Relaxed structures from a DFT study of the etch step (*Ge)(*GeH)2Ge(CH3) + HCl(g) → (*Ge)(*GeH)GeCl(CH3) + *GeH2 (HCl breaking the Ge-Ge chain bond) on Ge(110), with one H on each top Ge atom

They can include metastable forms, forms that only their symmetry keeps from distorting, and reference structures, such as a clean host or a free molecule. Many lattices were held, and may come from another functional. Learned potentials proposed many of the starting structures, and made any amorphous part.

A slab (1 C, 1 Cl, 60 Ge and 27 H atoms), relaxed in r2SCAN+rVV10 with the first 24 atoms held:
89
Lattice="11.9997 0 0 0 11.3135 0 0 0 27.5" pbc="T T F"
H 2 0.518 6
H 6 0.518 6
H 10 0.518 6
H 0 3.724 6
H 4 3.724 6
H 8 3.724 6
H 2 6.175 6
H 6 6.175 6
H 10 6.175 6
H 0 9.381 6
H 4 9.381 6
H 8 9.381 6
Ge 2 1.414 7.253
Ge 6 1.414 7.253
Ge 10 1.414 7.253
Ge 0 2.828 7.253
Ge 4 2.828 7.253
Ge 8 2.828 7.253
Ge 2 7.071 7.253
Ge 6 7.071 7.253
Ge 10 7.071 7.253
Ge 0 8.485 7.253
Ge 4 8.485 7.253
Ge 8 8.485 7.253
Ge 6 0.001 9.241
Ge -0.001 4.245 9.236
Ge 4.001 4.244 9.233
Ge 7.998 4.243 9.236
Ge 2.001 5.657 9.238
Ge 6 5.658 9.239
Ge 9.997 5.658 9.238
Ge 0.001 9.902 9.234
Ge 4.002 9.899 9.238
Ge 8 9.902 9.236
Ge 2.003 11.311 9.237
Ge 10 11.312 9.236
Ge 2.002 1.404 11.235
Ge 6 1.403 11.248
Ge 9.999 1.404 11.235
Ge 0.001 2.819 11.225
Ge 4.002 2.824 11.223
Ge 7.999 2.823 11.227
Ge 1.999 7.072 11.232
Ge 6.001 7.072 11.234
Ge 9.998 7.071 11.234
Ge 4.002 8.49 11.239
Ge 7.998 8.493 11.237
Ge 11.998 8.488 11.23
Ge 0 4.225 13.223
Ge 7.999 4.231 13.223
Ge 4.001 4.251 13.206
Ge 1.993 5.649 13.221
Ge 10.003 5.64 13.219
Ge 6.006 5.658 13.229
Ge -0.001 9.891 13.236
Ge 4.005 9.895 13.247
Ge 7.995 9.896 13.246
Ge 2.001 11.306 13.238
Ge 9.999 11.308 13.238
Ge 5.998 0.014 13.272
Ge 2 1.432 15.211
Ge 9.99 1.428 15.213
Ge 4.005 2.815 15.169
Ge 7.994 2.82 15.208
Ge 11.994 2.81 15.212
Ge 10.013 7.049 15.202
Ge 1.997 7.06 15.205
Ge 6.003 7.072 15.22
Ge 3.992 8.448 15.214
Ge 8.021 8.438 15.209
Ge 0.001 8.452 15.209
Ge 6.001 1.422 15.28
H 8.027 3.735 16.448
H 3.946 3.76 16.407
H 2.02 0.532 16.473
H 9.991 0.521 16.47
H 11.997 3.722 16.463
H 10.012 6.145 16.46
H 1.996 6.151 16.459
H 6.001 6.155 16.47
H -0.001 9.348 16.472
H 3.962 9.338 16.481
H 8.064 9.323 16.479
H 6.206 10.616 16.709
C 5.959 0.34 16.933
H 4.961 0.381 17.374
H 6.681 0.741 17.647
H 5.087 3.741 17.774
Cl 5.846 3.616 18.809

A slab (1 C, 1 Cl, 60 Ge and 27 H atoms), relaxed in r2SCAN+rVV10 with the first 24 atoms held:
89
Lattice="11.9997 0 0 0 11.3135 0 0 0 27.5" pbc="T T F"
H 2 0.518 6
H 6 0.518 6
H 10 0.518 6
H 0 3.724 6
H 4 3.724 6
H 8 3.724 6
H 2 6.175 6
H 6 6.175 6
H 10 6.175 6
H 0 9.381 6
H 4 9.381 6
H 8 9.381 6
Ge 2 1.414 7.253
Ge 6 1.414 7.253
Ge 10 1.414 7.253
Ge 0 2.828 7.253
Ge 4 2.828 7.253
Ge 8 2.828 7.253
Ge 2 7.071 7.253
Ge 6 7.071 7.253
Ge 10 7.071 7.253
Ge 0 8.485 7.253
Ge 4 8.485 7.253
Ge 8 8.485 7.253
Ge 0.002 4.249 9.235
Ge 4.005 4.24 9.233
Ge 7.995 4.24 9.238
Ge 2.008 5.66 9.238
Ge 6 5.658 9.24
Ge 9.994 5.657 9.237
Ge 4.011 9.897 9.243
Ge 7.989 9.9 9.239
Ge 11.995 9.908 9.228
Ge 2.006 11.305 9.234
Ge 9.991 11.311 9.23
Ge 5.997 0.012 9.262
Ge 2.003 1.403 11.23
Ge 9.993 1.402 11.227
Ge 0 2.808 11.213
Ge 4.017 2.801 11.212
Ge 7.979 2.803 11.218
Ge 2.007 7.109 11.209
Ge 6.002 7.071 11.239
Ge 9.985 7.076 11.227
Ge 11.992 8.485 11.21
Ge 6.003 1.362 11.323
Ge 4.023 8.521 11.27
Ge 7.987 8.505 11.251
Ge 3.976 4.308 13.131
Ge 7.983 4.221 13.204
Ge 11.993 4.224 13.196
Ge 9.996 5.63 13.199
Ge 1.957 5.688 13.185
Ge 0.007 9.877 13.211
Ge 2.023 11.27 13.207
Ge 9.992 11.263 13.196
Ge 6.008 5.677 13.257
Ge 7.942 9.922 13.258
Ge 4.094 9.954 13.28
Ge 6.038 0.182 13.512
Ge 1.911 1.378 15.178
Ge 10.034 1.365 15.163
Ge 11.965 2.808 15.183
Ge 3.594 3.089 15.176
Ge 10.029 7.029 15.18
Ge 1.996 7.069 15.187
Ge 8.052 8.424 15.194
Ge 0 8.452 15.185
Ge 3.993 8.451 15.21
H 4.915 2.158 15.288
Ge 8.207 2.932 15.263
Ge 6.013 7.081 15.257
Ge 6.352 1.563 15.978
H 8.487 3.916 16.411
H 3.566 3.974 16.423
H 10.048 6.136 16.443
H 1.976 6.15 16.433
H 11.98 9.353 16.445
H 6.235 10.346 16.384
H 10.029 0.503 16.451
H 2.019 0.575 16.495
H 11.969 3.687 16.456
H 6.009 6.144 16.489
H 3.918 9.299 16.504
H 8.163 9.265 16.487
C 6.155 11.232 17.007
H 5.168 11.286 17.471
Cl 5.896 2.869 17.831
H 6.916 11.235 17.79

A slab (1 C, 1 Cl, 60 Ge and 27 H atoms), relaxed in r2SCAN+rVV10 with the first 24 atoms held:
89
Lattice="11.9997 0 0 0 11.3135 0 0 0 27.5" pbc="T T F"
H 2 0.518 6
H 6 0.518 6
H 10 0.518 6
H 0 3.724 6
H 4 3.724 6
H 8 3.724 6
H 2 6.175 6
H 6 6.175 6
H 10 6.175 6
H 0 9.381 6
H 4 9.381 6
H 8 9.381 6
Ge 2 1.414 7.253
Ge 6 1.414 7.253
Ge 10 1.414 7.253
Ge 0 2.828 7.253
Ge 4 2.828 7.253
Ge 8 2.828 7.253
Ge 2 7.071 7.253
Ge 6 7.071 7.253
Ge 10 7.071 7.253
Ge 0 8.485 7.253
Ge 4 8.485 7.253
Ge 8 8.485 7.253
Ge 6 0 9.242
Ge 4 4.244 9.235
Ge 7.997 4.242 9.236
Ge 11.998 4.243 9.237
Ge 1.999 5.658 9.239
Ge 5.999 5.659 9.239
Ge 9.997 5.657 9.238
Ge 0.001 9.902 9.234
Ge 4.001 9.901 9.237
Ge 7.999 9.901 9.236
Ge 2.001 11.312 9.236
Ge 9.999 11.311 9.235
Ge 2 1.403 11.236
Ge 9.995 1.401 11.235
Ge 4 2.82 11.223
Ge 7.996 2.821 11.227
Ge 11.996 2.815 11.224
Ge 1.998 7.075 11.232
Ge 6 7.074 11.235
Ge 9.999 7.073 11.233
Ge 4 8.493 11.238
Ge 7.999 8.493 11.237
Ge 11.998 8.492 11.231
Ge 5.999 1.401 11.251
Ge 3.996 4.247 13.205
Ge 8.002 4.238 13.216
Ge 11.996 4.225 13.218
Ge 1.989 5.646 13.217
Ge 10.003 5.645 13.218
Ge 6.002 5.653 13.226
Ge 4.001 9.895 13.25
Ge 7.996 9.895 13.249
Ge 11.998 9.892 13.24
Ge 1.998 11.308 13.241
Ge 9.997 11.31 13.242
Ge 5.998 0.01 13.276
Ge 1.998 1.433 15.213
Ge 9.99 1.434 15.213
Ge 4.003 2.815 15.17
Ge 7.999 2.835 15.203
Ge 11.994 2.816 15.212
Ge 1.991 7.051 15.203
Ge 6.001 7.065 15.216
Ge 10.01 7.05 15.205
Ge 0.001 8.45 15.211
Ge 3.987 8.434 15.209
Ge 8.013 8.436 15.21
Ge 6.008 1.437 15.268
H 3.945 3.757 16.408
H 8.029 3.75 16.442
H 2.016 0.533 16.475
H 9.985 0.528 16.471
H 11.996 3.73 16.463
H 1.989 6.143 16.459
H 10.013 6.143 16.459
H 6.001 6.153 16.468
H 0.004 9.345 16.475
H 3.946 9.308 16.487
H 8.046 9.312 16.486
C 6.008 0.416 16.95
H 5.156 11.049 16.983
H 6.932 11.156 17.033
H 5.946 1.122 17.781
H 5.095 3.908 17.782
Cl 5.827 3.914 18.844

A slab (1 C, 1 Cl, 60 Ge and 27 H atoms), relaxed in r2SCAN+rVV10 with the first 24 atoms held:
89
Lattice="11.9997 0 0 0 11.3135 0 0 0 27.5" pbc="T T F"
H 2 0.518 6
H 6 0.518 6
H 10 0.518 6
H 0 3.724 6
H 4 3.724 6
H 8 3.724 6
H 2 6.175 6
H 6 6.175 6
H 10 6.175 6
H 0 9.381 6
H 4 9.381 6
H 8 9.381 6
Ge 2 1.414 7.253
Ge 6 1.414 7.253
Ge 10 1.414 7.253
Ge 0 2.828 7.253
Ge 4 2.828 7.253
Ge 8 2.828 7.253
Ge 2 7.071 7.253
Ge 6 7.071 7.253
Ge 10 7.071 7.253
Ge 0 8.485 7.253
Ge 4 8.485 7.253
Ge 8 8.485 7.253
Ge 6.001 0 9.243
Ge 3.997 4.244 9.234
Ge 7.994 4.242 9.236
Ge 11.996 4.244 9.236
Ge 1.997 5.659 9.239
Ge 5.997 5.658 9.239
Ge 9.995 5.657 9.239
Ge 0.001 9.902 9.234
Ge 4.003 9.9 9.237
Ge 8 9.901 9.236
Ge 2.002 11.31 9.234
Ge 10 11.311 9.236
Ge 2.003 1.406 11.228
Ge 9.997 1.403 11.234
Ge 4.002 2.824 11.225
Ge 7.998 2.824 11.228
Ge 11.998 2.817 11.225
Ge 1.997 7.072 11.234
Ge 6 7.073 11.234
Ge 9.999 7.072 11.233
Ge 4 8.49 11.238
Ge 7.998 8.493 11.236
Ge 11.998 8.49 11.231
Ge 6 1.403 11.251
Ge 4 4.241 13.214
Ge 8.001 4.241 13.219
Ge 11.997 4.226 13.221
Ge 1.994 5.644 13.221
Ge 10.004 5.647 13.22
Ge 6.001 5.654 13.227
Ge 4.005 9.893 13.248
Ge 7.997 9.896 13.246
Ge 11.997 9.892 13.239
Ge 2.001 11.305 13.225
Ge 9.998 11.312 13.241
Ge 6.001 0.008 13.275
Ge 9.987 1.433 15.216
Ge 2.006 1.452 15.177
Ge 4.015 2.832 15.198
Ge 7.99 2.83 15.201
Ge 11.991 2.817 15.217
Ge 1.991 7.049 15.208
Ge 6.001 7.069 15.217
Ge 10.01 7.054 15.207
Ge 3.985 8.437 15.211
Ge 8.013 8.44 15.209
Ge 0.002 8.451 15.211
Ge 6.001 1.433 15.267
H 2.004 0.51 16.428
H 3.979 3.748 16.437
H 8.018 3.742 16.447
H 9.981 0.525 16.473
H 0.006 3.726 16.47
H 1.989 6.144 16.465
H 10.014 6.147 16.463
H 6.001 6.157 16.469
H 0.004 9.349 16.474
H 3.945 9.315 16.488
H 8.045 9.319 16.484
C 6.026 0.428 16.958
H 5.202 11.027 16.995
H 6.972 11.206 17.059
H 5.919 1.138 17.78
H 2.586 1.193 17.967
Cl 3.022 1.762 19.041

A slab (1 C, 1 Cl, 60 Ge and 27 H atoms), relaxed in r2SCAN+rVV10 with the first 24 atoms held:
89
Lattice="11.9997 0 0 0 11.3135 0 0 0 27.5" pbc="T T F"
H 2 0.518 6
H 6 0.518 6
H 10 0.518 6
H 0 3.724 6
H 4 3.724 6
H 8 3.724 6
H 2 6.175 6
H 6 6.175 6
H 10 6.175 6
H 0 9.381 6
H 4 9.381 6
H 8 9.381 6
Ge 2 1.414 7.253
Ge 6 1.414 7.253
Ge 10 1.414 7.253
Ge 0 2.828 7.253
Ge 4 2.828 7.253
Ge 8 2.828 7.253
Ge 2 7.071 7.253
Ge 6 7.071 7.253
Ge 10 7.071 7.253
Ge 0 8.485 7.253
Ge 4 8.485 7.253
Ge 8 8.485 7.253
Ge 9.987 0.007 9.231
Ge 0.007 4.239 9.229
Ge 4.013 4.233 9.231
Ge 9.999 5.643 9.229
Ge 2.01 5.66 9.237
Ge 6.004 5.659 9.236
Ge 4.012 9.907 9.237
Ge 7.993 9.909 9.238
Ge 11.979 9.915 9.22
Ge 1.999 11.294 9.223
Ge 5.997 0.02 9.293
Ge 7.993 4.227 9.253
Ge 2.011 1.378 11.217
Ge 10.002 1.389 11.243
Ge 0.016 2.794 11.197
Ge 3.992 2.811 11.219
Ge 6.016 7.083 11.223
Ge 9.994 7.055 11.217
Ge 1.987 7.162 11.169
Ge 4.026 8.52 11.247
Ge 8.017 8.492 11.227
Ge 11.971 8.519 11.213
Ge 7.997 2.796 11.254
Ge 6.003 1.385 11.381
Ge 0.018 4.267 13.125
Ge 3.871 4.365 13.076
Ge 1.925 5.778 13.132
Ge 5.951 5.62 13.169
Ge 9.981 5.583 13.17
Ge 0.024 9.894 13.242
Ge 2.031 11.312 13.243
Ge 7.948 4.19 13.252
Ge 8.059 9.825 13.285
Ge 4.021 9.877 13.305
Ge 10.032 11.311 13.266
Ge 6.064 11.239 13.451
H 5.244 2.463 14.868
Ge 0.086 2.917 15.117
Ge 3.857 3.075 15.079
Ge 2.036 1.494 15.164
Ge 10.132 1.523 15.177
Ge 10.059 6.944 15.156
Ge 5.969 6.973 15.171
Ge 1.976 7.064 15.201
Ge 8.031 8.244 15.164
Ge 4.001 8.405 15.25
Ge 11.978 8.44 15.202
Ge 8.066 2.823 15.295
Ge 6.615 0.886 15.743
H 3.894 3.962 16.326
H 0.07 3.821 16.374
H 5.975 6.048 16.413
H 10.102 6.039 16.412
H 1.944 6.08 16.396
H 2.016 0.664 16.464
H 10.327 0.671 16.453
H 8.139 3.758 16.52
H 8.071 8.936 16.53
H 4.03 9.288 16.52
H 11.911 9.325 16.472
H 8.622 10.852 16.749
C 7.678 11.248 17.105
Cl 4.923 1.051 17.189
H 7.065 10.463 17.545
H 7.865 0.706 17.858

A slab (1 C, 1 Cl, 60 Ge and 27 H atoms), relaxed in r2SCAN+rVV10 with the first 24 atoms held:
89
Lattice="11.9997 0 0 0 11.3135 0 0 0 27.5" pbc="T T F"
H 2 0.518 6
H 6 0.518 6
H 10 0.518 6
H 0 3.724 6
H 4 3.724 6
H 8 3.724 6
H 2 6.175 6
H 6 6.175 6
H 10 6.175 6
H 0 9.381 6
H 4 9.381 6
H 8 9.381 6
Ge 2 1.414 7.253
Ge 6 1.414 7.253
Ge 10 1.414 7.253
Ge 0 2.828 7.253
Ge 4 2.828 7.253
Ge 8 2.828 7.253
Ge 2 7.071 7.253
Ge 6 7.071 7.253
Ge 10 7.071 7.253
Ge 0 8.485 7.253
Ge 4 8.485 7.253
Ge 8 8.485 7.253
Ge 2.013 0.004 9.23
Ge 7.985 4.234 9.231
Ge 11.993 4.241 9.228
Ge 2.001 5.646 9.231
Ge 5.993 5.66 9.237
Ge 9.989 5.659 9.236
Ge 0.019 9.913 9.222
Ge 4.008 9.906 9.241
Ge 7.986 9.908 9.236
Ge 10 11.294 9.223
Ge 6.002 0.019 9.291
Ge 4.005 4.227 9.253
Ge 2.003 1.388 11.243
Ge 9.992 1.378 11.218
Ge 8.01 2.809 11.218
Ge 11.989 2.793 11.195
Ge 2.004 7.06 11.22
Ge 5.984 7.082 11.225
Ge 10.008 7.161 11.169
Ge 0.023 8.52 11.216
Ge 3.983 8.494 11.238
Ge 7.971 8.522 11.245
Ge 4.006 2.798 11.256
Ge 5.999 1.385 11.376
Ge 11.986 4.269 13.121
Ge 8.128 4.355 13.08
Ge 10.074 5.773 13.128
Ge 9.964 0 13.245
Ge 2.021 5.586 13.171
Ge 6.052 5.619 13.171
Ge 11.975 9.898 13.243
Ge 4.053 4.192 13.253
Ge 3.944 9.829 13.298
Ge 7.975 9.877 13.303
Ge 1.969 11.311 13.266
Ge 5.939 11.246 13.45
H 6.737 2.572 15.009
Ge 11.909 2.918 15.11
Ge 8.166 3.108 15.114
Ge 1.865 1.526 15.174
Ge 9.957 1.494 15.17
Ge 1.946 6.946 15.16
Ge 6.037 6.967 15.175
Ge 10.03 7.062 15.194
Ge 3.977 8.243 15.178
Ge 0.026 8.442 15.199
Ge 8.004 8.401 15.243
Ge 3.934 2.826 15.294
Ge 5.389 0.892 15.741
H 8.228 4.026 16.34
H 11.927 3.824 16.366
H 1.897 6.04 16.416
H 6.038 6.038 16.414
H 10.066 6.088 16.395
H 1.663 0.678 16.45
H 9.992 0.666 16.471
H 3.863 3.753 16.525
H 0.084 9.323 16.472
H 7.978 9.281 16.516
H 3.941 8.921 16.551
H 3.37 10.852 16.714
C 4.306 11.253 17.085
Cl 7.075 1.027 17.197
H 4.913 10.472 17.538
H 4.102 0.714 17.832
